DFT results

PBE gives ordered Cd0.5Zn0.5S (space group P3m1) (+2.4% biaxial strain in the (0001) plane) a V/N of 23.7 Å³/atom.
PBEsol predicts that GaAgCaSb2 (space group P3m1) (-2% biaxial strain in the (0001) plane) has a cell parameter a of 4.430 Å, a c-axis lattice parameter of 7.500 Å, a D_calc of 6.007 g cm⁻³, a mean nearest-neighbor separation of 2.788 Å, a minimum first-shell distance around Ca of 3.066 Å and a longest Ca bond length in the first coordination shell of 4.031 Å.
MACE-MPA-0 (machine-learned potential) gives AuNaO (space group Cmme) a lowest ω_opt(Γ) (< 0 if imaginary) of -55.66 cm^-1.
LDA gives CdSbSnI (space group Pmmn) (at 0.5 GPa) a near-Fermi-level density of states (DOS, window half-width ≈ 0.2 eV) of 0.370 states/eV per atom.
r2SCAN predicts that Sn4CuAu3 (space group P2/m) has a cell parameter a of 5.461 Å, a lattice constant b of 4.336 Å, a c-axis lattice parameter of 7.417 Å, a D_calc of 10.68 g cm⁻³, a mean nearest-neighbor separation of 2.744 Å and a conventional unit cell angle β of 90.54 degrees.
PBE gives Cs2InSbBr6 (space group Fm-3m) a longitudinal acoustic velocity (polycrystalline average) of 2.675 km s⁻¹, a shear sound speed (polycrystalline) of 1.329 km s⁻¹ and a Debye temperature derived from elastic moduli of 129.8 K.
PBEsol predicts that ZrCe2O6 (space group P-3m1) has a cell parameter a of 3.757 Å, a c-axis lattice parameter of 9.083 Å, a D_calc of 6.991 g cm⁻³ and a mean nearest-neighbor separation of 2.242 Å.
HSE06@PBE gives AlInO3 (space group R3m) (-0.8% uniaxial strain along [0001]) a theoretical bandgap of 3.63 eV.
PBEsol gives Mg3As2 (space group Pn-3m) (+1.6% biaxial strain in the (001) plane) a strain energy of 3.776 meV/atom and an average in-plane stress (σ_xx + σ_yy)/2 (tensile > 0) of 1.585 GPa.
PBE gives Ca2PbSn5 (space group Pmmm) (+4.5% shear strain between [100] and [001]) a near-Fermi-level density of states (DOS, window half-width ≈ 0.2 eV) of 0.360 states/eV per atom.
PBE gives Fe4NbTi (space group F-43m) (on the lattice of ZrNbFe4) (remark: doubtful) a mean nearest-neighbor separation of 2.583 Å and an average distance from the Ti site to its 16 nearest neighbors of 2.898 Å.
PBE predicts that cubic perovskite NiKF3 (space group Pm-3m) (+1.5% biaxial strain in the (001) plane, other dimensions held) (remark: not the ground state) has a lowest ω_opt(Γ) (< 0 if imaginary) of 116.0 cm^-1.